Crystal	Symmetry	System	Functional	Remark	Result	observed
Ga3NP2	C222	fixed Al3NP2 cell	optB86b-vdW	-	calculated direct band gap 0.218 eV	-
MgHg3ZnTe5	R3m	-	HSE06	-	calculated direct band gap 0.570 eV	-
HfLu2O5	C2/c	fixed Lu2TiO5 cell	PBEsol	-	calculated direct band gap 4.585 eV	-
Al4In3P4As3	R3m	fixed In3Ga4P4As3 cell	PBEsol	-	calculated direct band gap 0.881 eV	-
diantimony trisulfide	P21/c	+0.8% equibiaxial strain in (010)	HISS+SOC	-	calculated direct band gap 2.614 eV	unstrained Sb2S3 (Pnma): smallest direct gap = 1.72 eV (single crystal, optical absorption)
GaAgCs2Cl6	Fm-3m	-	DSH	-	calculated direct band gap 3.873 eV	-
SnRb2F2Cl4	C2/m	-	r2SCAN+SOC	-	calculated direct band gap 3.954 eV	-
AlIn4P4Sb	R3m	-	AM05	doubtful: the gap is so narrow that the bands may be crossed or inverted	calculated direct band gap 0.139 eV	-
Mg2ZnS3	P-3m1	-	HSE06	-	calculated direct band gap 3.301 eV	-
ZnMg5O6	P4/mmm	+2% equibiaxial strain in (001)	HSE06	-	calculated direct band gap 5.357 eV	-
Ag2MgGeS4	I-42m	-	GW (G0W0@r2SCAN)	-	calculated direct band gap 2.166 eV	-
HfCuInSe3	Cmcm	-	HSE03	-	calculated direct band gap 0.581 eV	-
BeHg2MgTe4	P-4m2	-	HSE06	-	calculated direct band gap 1.405 eV	-
BaHfAs2O8	C2/m	-	HSE06	-	calculated direct band gap 6.156 eV	-
K2Al2P2S	C2/m	-	PBEsol	-	calculated direct band gap 2.181 eV	-
SiC	P3m1	+3% biaxial strain in the (11-20) plane	HSEsol	-	calculated direct band gap 3.580 eV; strain energy 32.72 meV/atom; average in-plane normal stress (+ tensile, − compressive) 16.41 GPa	unstrained SiC (3C, F-43m): smallest direct gap = 6.0 eV (298 K)